Relaxed structures from a DFT study of the reaction Br* + H* → HBr(g) (recombinative desorption) at two neighbouring rebonded atoms at a step's foot (Si-Br and Ge-H) on otherwise H-covered Si(001)-2×1 with rebonded SB steps

They can include metastable forms and reference structures, such as a clean host or a free molecule. Learned potentials proposed many of the starting structures, and made any amorphous part.

A slab (BrGeH91Si203), relaxed in r2SCAN+rVV10 with the first 128 atoms held:
296
Lattice="15.3748 0 0 0 30.7495 0 0 0 22.5" pbc="T T F"
H 1.922 0.789 6
H 5.766 0.789 6
H 9.609 0.789 6
H 13.453 0.789 6
H 1.922 3.055 6
H 5.766 3.055 6
H 9.609 3.055 6
H 13.453 3.055 6
H 1.922 4.633 6
H 5.766 4.633 6
H 9.609 4.633 6
H 13.453 4.633 6
H 1.922 6.899 6
H 5.766 6.899 6
H 9.609 6.899 6
H 13.453 6.899 6
H 1.922 8.476 6
H 5.766 8.476 6
H 9.609 8.476 6
H 13.453 8.476 6
H 1.922 10.742 6
H 5.766 10.742 6
H 9.609 10.742 6
H 13.453 10.742 6
H 1.922 12.32 6
H 5.766 12.32 6
H 9.609 12.32 6
H 13.453 12.32 6
H 1.922 14.586 6
H 5.766 14.586 6
H 9.609 14.586 6
H 13.453 14.586 6
H 1.922 16.164 6
H 5.766 16.164 6
H 9.609 16.164 6
H 13.453 16.164 6
H 1.922 18.43 6
H 5.766 18.43 6
H 9.609 18.43 6
H 13.453 18.43 6
H 1.922 20.007 6
H 5.766 20.007 6
H 9.609 20.007 6
H 13.453 20.007 6
H 1.922 22.273 6
H 5.766 22.273 6
H 9.609 22.273 6
H 13.453 22.273 6
H 1.922 23.851 6
H 5.766 23.851 6
H 9.609 23.851 6
H 13.453 23.851 6
H 1.922 26.117 6
H 5.766 26.117 6
H 9.609 26.117 6
H 13.453 26.117 6
H 1.922 27.695 6
H 5.766 27.695 6
H 9.609 27.695 6
H 13.453 27.695 6
H 1.922 29.961 6
H 5.766 29.961 6
H 9.609 29.961 6
H 13.453 29.961 6
Si 1.922 1.922 6.968
Si 5.766 1.922 6.968
Si 9.609 1.922 6.968
Si 13.453 1.922 6.968
Si 1.922 5.766 6.968
Si 5.766 5.766 6.968
Si 9.609 5.766 6.968
Si 13.453 5.766 6.968
Si 1.922 9.609 6.968
Si 5.766 9.609 6.968
Si 9.609 9.609 6.968
Si 13.453 9.609 6.968
Si 1.922 13.453 6.968
Si 5.766 13.453 6.968
Si 9.609 13.453 6.968
Si 13.453 13.453 6.968
Si 1.922 17.297 6.968
Si 5.766 17.297 6.968
Si 9.609 17.297 6.968
Si 13.453 17.297 6.968
Si 1.922 21.14 6.968
Si 5.766 21.14 6.968
Si 9.609 21.14 6.968
Si 13.453 21.14 6.968
Si 1.922 24.984 6.968
Si 5.766 24.984 6.968
Si 9.609 24.984 6.968
Si 13.453 24.984 6.968
Si 1.922 28.828 6.968
Si 5.766 28.828 6.968
Si 9.609 28.828 6.968
Si 13.453 28.828 6.968
Si 0 1.922 8.327
Si 3.844 1.922 8.327
Si 7.687 1.922 8.327
Si 11.531 1.922 8.327
Si 0 5.766 8.327
Si 3.844 5.766 8.327
Si 7.687 5.766 8.327
Si 11.531 5.766 8.327
Si 0 9.609 8.327
Si 3.844 9.609 8.327
Si 7.687 9.609 8.327
Si 11.531 9.609 8.327
Si 0 13.453 8.327
Si 3.844 13.453 8.327
Si 7.687 13.453 8.327
Si 11.531 13.453 8.327
Si 0 17.297 8.327
Si 3.844 17.297 8.327
Si 7.687 17.297 8.327
Si 11.531 17.297 8.327
Si 0 21.14 8.327
Si 3.844 21.14 8.327
Si 7.687 21.14 8.327
Si 11.531 21.14 8.327
Si 0 24.984 8.327
Si 3.844 24.984 8.327
Si 7.687 24.984 8.327
Si 11.531 24.984 8.327
Si 0 28.828 8.327
Si 3.844 28.828 8.327
Si 7.687 28.828 8.327
Si 11.531 28.828 8.327
Si 0 3.844 9.63
Si 3.844 3.844 9.63
Si 7.688 3.844 9.63
Si 11.531 3.843 9.63
Si 3.863 11.527 9.615
Si 7.669 11.527 9.615
Si 11.552 11.525 9.618
Si 15.355 11.527 9.616
Si 3.863 26.911 9.616
Si 7.668 26.911 9.615
Si 11.551 26.911 9.616
Si 15.355 26.911 9.616
Si 3.868 15.381 9.669
Si 7.662 15.381 9.669
Si 11.556 15.38 9.67
Si 15.35 15.381 9.669
Si 3.876 19.219 9.711
Si 7.654 19.219 9.71
Si 11.564 19.219 9.711
Si 15.342 19.219 9.711
Si 3.868 23.057 9.669
Si 7.662 23.057 9.669
Si 11.556 23.057 9.669
Si 15.35 23.057 9.669
Si 0 7.717 9.793
Si 3.845 7.717 9.793
Si 7.684 7.716 9.792
Si 11.535 7.717 9.794
Si 3.846 30.719 9.794
Si 7.685 30.719 9.795
Si 11.533 30.719 9.795
Si 15.373 30.719 9.795
Si 1.922 3.843 10.944
Si 5.766 3.844 10.945
Si 9.609 3.842 10.945
Si 13.453 3.842 10.944
Si 1.923 11.497 10.869
Si 9.609 11.499 10.872
Si 1.922 26.94 10.869
Si 9.609 26.94 10.869
Si 5.767 11.584 10.956
Si 13.454 11.578 10.962
Si 1.922 15.381 10.953
Si 9.609 15.382 10.953
Si 1.921 19.219 11.006
Si 9.609 19.22 11.006
Si 1.922 23.056 10.953
Si 9.609 23.057 10.952
Si 5.765 26.858 10.958
Si 13.453 26.857 10.958
Si 5.765 15.431 11.072
Si 13.454 15.427 11.074
Si 5.765 23.01 11.073
Si 13.453 23.009 11.073
Si 9.606 7.748 11.229
Si 1.923 7.756 11.235
Si 5.764 7.772 11.242
Si 13.457 7.773 11.244
Si 5.765 19.22 11.174
Si 13.453 19.219 11.174
Si 1.922 30.679 11.234
Si 5.765 30.66 11.245
Si 9.609 30.68 11.234
Si 13.453 30.659 11.245
Si 1.922 13.394 12.161
Si 9.61 13.397 12.166
Si 1.922 25.043 12.161
Si 9.609 25.044 12.161
Si 5.763 13.474 12.338
Si 13.454 13.47 12.343
Si 1.921 17.269 12.304
Si 9.608 17.271 12.304
Si 1.921 21.168 12.304
Si 9.609 21.169 12.303
Si 5.765 24.967 12.338
Si 13.453 24.967 12.338
Si 1.922 2.009 12.428
Si 5.766 2.003 12.427
Si 9.609 2.009 12.429
Si 13.453 2.003 12.427
Si 1.922 5.677 12.429
Si 5.766 5.682 12.429
Si 9.608 5.674 12.431
Si 13.453 5.681 12.427
Si 1.929 9.848 12.524
Si 9.595 9.836 12.512
Si 5.751 9.874 12.55
Si 1.922 28.588 12.525
Si 9.609 28.589 12.525
Si 13.477 9.871 12.554
Si 5.764 17.275 12.556
Si 13.453 17.273 12.557
Si 5.765 21.166 12.556
Si 13.453 21.165 12.556
Si 5.765 28.558 12.559
Si 13.453 28.558 12.559
Si -0.001 2.637 13.642
Si 3.845 2.638 13.642
Si 7.686 2.639 13.643
Si 11.533 2.638 13.642
Si -0.001 5.048 13.642
Si 3.845 5.049 13.643
Si 11.533 5.049 13.643
Si 7.685 5.05 13.647
Si 0.065 13.132 13.569
Si 3.781 13.134 13.569
Si 7.748 13.148 13.568
Si 11.468 13.162 13.576
Si 0.062 25.303 13.567
Si 3.781 25.304 13.567
Si 7.75 25.304 13.567
Si 11.468 25.305 13.567
Si 0.036 10.632 13.738
Si 3.821 10.637 13.741
Si 7.699 10.64 13.704
Si 0.024 27.802 13.736
Si 3.82 27.802 13.736
Si 7.711 27.803 13.736
Si 11.507 27.803 13.736
Ge 11.508 10.623 13.779
Si 0.116 17.18 13.805
Si 3.727 17.181 13.804
Si 7.801 17.185 13.804
Si 11.414 17.19 13.804
Si 0.115 21.257 13.804
Si 3.728 21.257 13.804
Si 7.802 21.259 13.803
Si 11.415 21.26 13.803
Si 0.713 15.067 14.902
Si 3.133 15.068 14.902
Si 8.397 15.077 14.908
Si 10.817 15.086 14.91
Si 0.711 23.37 14.9
Si 3.132 23.37 14.9
Si 8.399 23.372 14.9
Si 10.819 23.372 14.9
H 0 2.111 15.039
H 3.844 2.111 15.039
H 7.686 2.11 15.039
H 11.532 2.111 15.039
H -0.001 5.575 15.039
H 3.844 5.575 15.041
H 7.687 5.576 15.043
H 11.533 5.575 15.04
Si 0.714 19.219 14.98
Si 3.129 19.219 14.981
Si 8.401 19.223 14.981
Si 10.815 19.226 14.981
H 0.049 10.139 15.146
H 3.81 10.14 15.147
H 0.039 28.293 15.146
H 3.804 28.294 15.146
H 7.727 28.294 15.146
H 11.492 28.294 15.145
H 11.489 10.107 15.226
Br 7.723 9.868 15.823
H 0.228 15.068 16.315
H 3.619 15.069 16.315
H 7.905 15.074 16.318
H 11.303 15.086 16.322
H 0.226 23.369 16.313
H 3.616 23.37 16.313
H 7.913 23.371 16.313
H 11.304 23.371 16.313
H 0.221 19.219 16.39
H 3.623 19.219 16.39
H 7.907 19.222 16.39
H 11.31 19.223 16.39
